DFT results

Calculations on cyclo[CCCH$_2$CH$_2$CCCHCH]* → CCH$_2$CH$_2$CCCHCHC* on Ru(0001) with RPBE//rev-vdW-DF2 (remark: not checked against measurements) yield a reaction energy at infinite separation of the adsorbed species of -0.87 eV.
With r²SCAN+rVV10//rev-vdW-DF2, we obtain for *SiH$_2$F$_2$ → *SiH$_2$F + *F over Mo(110) (remark: not checked against measurements) a reaction energy at infinite separation of the adsorbed species of 0.00 eV.